* Nb2MoW (Ama2): PET-OMat-S (machine-learned potential) transverse speed of sound in a polycrystal 2.326 km/s, elastic Debye temperature 301.2 K
* SrAg2Ga (#166): HSE06 transverse speed of sound in a polycrystal 1.845 km/s, elastic Debye temperature 209.2 K